formula	case	theory	remark	O 1s core ionization energy (relative to the vacuum level of the surface with no adsorbate, calibrated using one experimental peak) [eV]	binding energy offset of the oxygen 1s photoemission peak from the substrate's own peak [eV]
α-cristobalite SiO2(101) surface with 4.9 single silanol groups per nm²	surface O atom (bonded to Si, and to Zr of the adsorbate; 0.4 Å below the adsorbate-free surface's top heavy atom) beside the adsorbed product of the step O-Zr(NMe2)3* + O → O-Zr(NMe2)2(NMeCH2)* + OH (earlier: Zr(NMe2)4 binds at O-H and loses NMe2 as HNMe2), coverage 0.61 per nm²	HSE06 ΔSCF on r2SCAN+rVV10 geometries	its lab check passed, but had no case like this; the product may have lower forms	536.14	-1.81
clean (001) face of HfO2 in the monoclinic phase	surface O atom (bonded to 3 Hf; 2.7 Å below the adsorbate-free surface's top heavy atom) beside intact adsorbed SiMe3(NMe2), coverage 0.95 per nm²	PBEsol ΔSCF on r2SCAN+rVV10 geometries	its lab check passed, but had no case like this; the surface is metastable, as it has a lower form; a bond of the surface opens	535.85	-0.33
ZnO(0001) (wurtzite, hydroxylated, 5.6 bridging OH/nm²)	surface O atom (bonded to H and 2 Zn; 0.2 Å above the adsorbate-free surface's top heavy atom; one of 2 alike) beside the adsorbed product of the step O-H* + AlMe2(OiPr) → O-AlMe(OiPr)* + CH4, coverage 0.92 per nm²	HSE06 ΔSCF on r2SCAN+rVV10 geometries	its lab check passed, but had no case like this; the slab has an unscreened polarization field; the slab's own field lowers the top's lines by roughly 0.2 eV against the substrate's; the product may have lower forms	534.14	1.03
hydroxylated monoclinic ZrO2(-111), with 2.3 terminal OH, 2.3 bridging OH and 2.3 H2O per nm²	surface O atom (bonded to H and Zr, and to Hf of the adsorbate; 0.1 Å below the adsorbate-free surface's top heavy atom; one of 2 alike) beside the adsorbed product of the step O-H* + Hf(NEtMe)4 → O-Hf(NEtMe)3* + HNEtMe, coverage 0.75 per nm²	PBEsol ΔSCF on r2SCAN+rVV10 geometries	its lab check passed, but had no case like this; the product may have lower forms	536.14	1.48
hydroxylated α-Al2O3 (0001) facet with bridge-bonded OH at a surface concentration of 15.3/nm²	surface O atom (bonded to 2 Al, and to W of the adsorbate; accepting an H bond from O; level with the adsorbate-free surface's top heavy atom) beside the adsorbed product of the step O-H* + W(NtBu)2(NMe2)2 → O-W(NtBu)2(NMe2)* + HNMe2, coverage 0.73 per nm²	HSE06 ΔSCF on r2SCAN+rVV10 geometries	its lab check passed, but had no case like this; the product may have lower forms	533.57	-0.58